First-principles data

Q: What does HISS give for the point defect Ga_Co (next to 12 Co) in AlCo₇ [Fm3̄m, No. 225] (1-in-28 replacement)?
A: The electronic DOS in a window of about ±0.4 eV centered on the Fermi energy is 0.204 states/eV per atom, the near-EF spin polarization is 14.62 % and the largest local magnetic moment (spin contribution) is 1.846 μB.

Q: What does PBEsol give for the point defect V_Pt× in PtU₂C₂ [I4/mmm, No. 139] (25-atom host supercell)?
A: The electronic DOS in a window of about ±0.4 eV centered on the Fermi energy is 1.820 states/eV per atom, the near-EF spin polarization is 54.47 %, the total magnetic moment per cell is 12.48 μB and the largest local magnetic moment (spin contribution) is 0.926 μB.

Task: estimate the r2SCAN result for RuMgAs [Pnma, No. 62].
Answer: electronic DOS in a window of about ±0.4 eV centered on the Fermi energy 0.422 states/eV per atom

Task: estimate the HISS result for the point defect V_Mo× (site 1 of 2) in Mo₂TiSe₆ [P3m1, No. 156] (36-atom host supercell).
Answer: electronic DOS in a window of about ±0.4 eV centered on the Fermi energy 0.256 states/eV per atom

Task: estimate the r²SCAN+rVV10 result for Mn substituting for Cr in Y2CrMoCSi2 [Cm] (1 in 4).
Answer: electronic DOS in a window of about ±0.4 eV centered on the Fermi energy 0.395 states/eV per atom, near-EF spin polarization 6.75 %, total magnetic moment per cell 3.725 μB and largest local magnetic moment (spin contribution) 2.309 μB

Task: estimate the r2SCAN result for the point defect S_P in Rh₂SrP₂ [I4/mmm, No. 139] (1-in-10 replacement).
Answer: electronic DOS in a window of about ±0.4 eV centered on the Fermi energy 0.443 states/eV per atom

Q: What does optB88-vdW give for Al₅Ni₃Co₂ [P4/mmm, No. 123]?
A: The electronic DOS in a window of about ±0.4 eV centered on the Fermi energy is 0.513 states/eV per atom.

Q: What does rVV10 give for the point defect Sb_Cr in Cr₂LaSi₂C [P4/mmm, No. 123] (1-in-8 replacement)?
A: The electronic DOS in a window of about ±0.4 eV centered on the Fermi energy is 0.630 states/eV per atom, the near-EF spin polarization is 4.50 %, the total magnetic moment per cell is 3.702 μB and the largest local magnetic moment (spin contribution) is 0.847 μB.

Q: What does r2SCAN give for Nb4W3 [R-3m]?
A: The electronic DOS in a window of about ±0.4 eV centered on the Fermi energy is 0.837 states/eV per atom.

Task: estimate the PBEsol result for Si substituting for Sn (next to 4 Ge) in SnGe [R-3m] (1 in 16).
Answer: electronic DOS in a window of about ±0.4 eV centered on the Fermi energy 0.137 states/eV per atom

Task: estimate the LAK result for the point defect Y_Ga× in Ga₂Pd₄YCa [P6̄m2, No. 187] (32-atom host supercell).
Answer: electronic DOS in a window of about ±0.4 eV centered on the Fermi energy 0.475 states/eV per atom

Task: estimate the PBEsol result for CaRhSi [P4/nmm].
Answer: electronic DOS in a window of about ±0.4 eV centered on the Fermi energy 0.507 states/eV per atom

Q: What does r²SCAN+rVV10 give for the point defect Mn_Al (site 2 of 2) in D022 Al₃V (1-in-27 replacement)?
A: The electronic DOS in a window of about ±0.4 eV centered on the Fermi energy is 0.307 states/eV per atom, the near-EF spin polarization is 14.78 %, the total magnetic moment per cell is 3.866 μB and the largest local magnetic moment (spin contribution) is 3.603 μB.

Q: What does PBEsol give for In₄CuIr [P4/mmm, No. 123]?
A: The electronic DOS in a window of about ±0.4 eV centered on the Fermi energy is 0.433 states/eV per atom.

Q: What does r²SCAN+rVV10 give for Al₆CuCo [Pmmm, No. 47]?
A: The electronic DOS in a window of about ±0.4 eV centered on the Fermi energy is 0.424 states/eV per atom.

Q: What does LDA give for the point defect Fe_Mn in Al₈Mn₄Y [I4/mmm, No. 139] (25% Fe doping)?
A: The electronic DOS in a window of about ±0.4 eV centered on the Fermi energy is 0.720 states/eV per atom, the near-EF spin polarization is -12.87 %, the total magnetic moment per cell is 7.341 μB and the largest local magnetic moment (spin contribution) is 2.053 μB.

Task: estimate the PBEsol result for the point defect Mg_Sn (next to 4 Sn) in ordered Si₀.₅Sn₀.₅ [I4̄m2, No. 119] (1-in-25 replacement).
Answer: electronic DOS in a window of about ±0.4 eV centered on the Fermi energy 0.158 states/eV per atom

Q: What does HSE06 give for the point defect Ni_Pt (10-fold site) in Ga₆Pt₄Ca [P6̄m2, No. 187] (1-in-12 replacement)?
A: The electronic DOS in a window of about ±0.4 eV centered on the Fermi energy is 0.305 states/eV per atom.

Task: estimate the PBEsol result for a vanadium-for-Ga substitution in hexagonal GaMn₃ (1-in-6 replacement) (remark: not the ground state; doubtful).
Answer: electronic DOS in a window of about ±0.4 eV centered on the Fermi energy 1.235 states/eV per atom, near-EF spin polarization -4.28 %, total magnetic moment per cell 1.454 μB and largest local magnetic moment (spin contribution) 1.693 μB

Q: What does vdW-DF2 give for the point defect Sbᵢ× in Pd₄Sr₂P₃Sb [P4̄m2, No. 115] (30-atom host supercell)?
A: The electronic DOS in a window of about ±0.4 eV centered on the Fermi energy is 0.374 states/eV per atom.

Task: estimate the r2SCAN result for the point defect Br_Se in Co₂CsSe₂ [I4/mmm, No. 139] (1-in-10 replacement).
Answer: electronic DOS in a window of about ±0.4 eV centered on the Fermi energy 0.235 states/eV per atom, near-EF spin polarization -85.76 %, total magnetic moment per cell 24 μB and largest local magnetic moment (spin contribution) 2.214 μB

Task: estimate the PBEsol result for the point defect Mo_Se× (next to 2 Mo and 1 Pt) in a sheet of MoVPtSe₆ (27-atom host supercell).
Answer: electronic DOS in a window of about ±0.4 eV centered on the Fermi energy 0.479 states/eV per atom

Q: What does PBEsol give for Sn₂MnHf₆ [P6̄2m, No. 189]?
A: The electronic DOS in a window of about ±0.4 eV centered on the Fermi energy is 0.889 states/eV per atom.

Task: estimate the PBEsol result for the point defect V_C× (next to 6 Nb) in NbHfCN [P3m1, No. 156] (32-atom host supercell).
Answer: electronic DOS in a window of about ±0.4 eV centered on the Fermi energy 0.363 states/eV per atom